Calculated properties

Within DD-PBE0 on HSE06 geometries, a Sc substitutional on Al complexed with a Be substitutional on Al in aluminum nitride (AlN) (charge 0, spin 1/2, about C1 symmetry, nucleus: N with 3 Al at 1.88 to 1.89 Å, with the most spin) is found to have an isotropic ¹⁴N hyperfine coupling a of 22.3 MHz, an axial ¹⁴N hyperfine coupling b (A∥ = a + 2b) of 35.5 MHz, a quadrupole coupling eQVzz/h of ¹⁴N of 5.68 MHz and a net spin on the atom (in its Voronoi cell) of 0.768 electrons.